Simulation summary

r2SCAN run on Ca2Mg4PBi3 (P3m1, no. 156) finished: electron band mass = 0.47 m₀
PBEsol run on Tl3AsSe2S (Cm, no. 8), under uniaxial strain of -0.8% in the [001] direction finished: electron band mass = 0.52 m₀
PBEsol run on YAlO3 (Pnma, no. 62), ε = +2% along [001], all other strain components zero (remark: doubtful) finished: electron band mass = 1.43 m₀
PBEsol run on Hf2ZrTiO8 (Pm, no. 6), +4.5% (010) biaxial strain (remark: doubtful) finished: electron band mass = 4.55 m₀
PBE+U run on Pb3ZrTi2O9 (Cmm2), +2.25% shear strain between [010] and [100] finished: electron band mass = 0.35 m₀
AM05 run on SnGe3SeTe3 (Cm, no. 8), +1% (001) biaxial strain (remark: doubtful) finished: electron band mass = 0.22 m₀
GFN1-xTB (tight binding) run on SnSi5C6 (P3m1), -2.4% biaxial strain in the (0001) plane, other dimensions held finished: electron band mass = 0.86 m₀
PBEsol run on GaVC2 (P6_3mc, no. 186) finished: electron band mass = 0.63 m₀
LDA run on monoclinic ZrO2 (P21/c) finished: electron band mass = 1.39 m₀
PBE run on MgSiN2 (R3m, no. 160), -1.5% (0001) biaxial strain finished: electron band mass = 0.28 m₀
PBE+D3(BJ) run on ordered Hg0.5Zn0.5S (P3m1, no. 156) finished: electron band mass = 0.07 m₀
AM05 run on MgGaAlO4 (Imma, no. 74), (001)-plane biaxial strain: +3%, cell clamped out of plane finished: electron band mass = 0.30 m₀
PBE run on tetragonal PbTiO3 (P4mm), -1.6% uniaxial strain along [110] (remark: doubtful) finished: electron band mass = 0.89 m₀
PBE run on ScPb2NbO6 (Pmm2, no. 25), -2% (010) biaxial strain (remark: doubtful) finished: electron band mass = 0.77 m₀
r2SCAN run on K2Se3 (Cmc2_1, no. 36) finished: electron band mass = 0.48 m₀
PBE run on InGaS2, sheet, +1% uniaxial strain along a shortest lattice vector finished: electron band mass = 0.24 m₀
LAK run on YAlN2 (R3m, no. 160) finished: electron band mass = 0.27 m₀
PBE run on Y2HfSiO7 (Cm, no. 8), under uniaxial strain of +0.5% in the [001] direction finished: electron band mass = 0.49 m₀
PBEsol run on CsAsCl4 (Cmmm, no. 65) (remark: doubtful) finished: electron band mass = 0.74 m₀
PBE run on YSc2F9 (Cmmm, no. 65) (remark: doubtful) finished: electron band mass = 2.46 m₀
PBEsol run on KLaTi2O6 (Amm2, no. 38), under +2.4% shear between [001] and [100] finished: electron band mass = 0.97 m₀
PBEsol run on OsSbS (P2_1/c, no. 14) (remark: doubtful) finished: electron band mass = 0.80 m₀
TPSS run on ordered Sc0.5Al0.5N (R-3m, no. 166), +1% (11-20) biaxial strain (remark: doubtful) finished: electron band mass = 0.37 m₀
PBE run on ordered Sc0.75Al0.25N (R-3m, no. 166) (remark: doubtful: the gap is so narrow that the bands may be inverted) finished: electron band mass = 0.28 m₀
LDA run on Ca3Li3SbPAs (P-6, no. 174) finished: electron band mass = 0.28 m₀
LDA run on NaGeI3 (P2_1/m, no. 11) finished: electron band mass = 0.43 m₀
RPBE run on ScInO3 (R3c, no. 161) finished: electron band mass = 0.40 m₀
PBEsol run on TaNbO5 (P2/m, no. 10), -1% (010) biaxial strain (remark: doubtful) finished: electron band mass = 0.62 m₀
PBE run on CuInW2O8 (P2, no. 3) (remark: doubtful) finished: electron band mass = 2.03 m₀
PBEsol run on Zn3Se2Te (P6_3mc, no. 186) finished: electron band mass = 0.09 m₀
PBE+D3(BJ) run on InGaAl4P6 (C222, no. 21) (remark: doubtful) finished: electron band mass = 0.37 m₀
LDA run on ordered Cd0.5Zn0.5Cl2 (P2/m, no. 10) finished: electron band mass = 0.34 m₀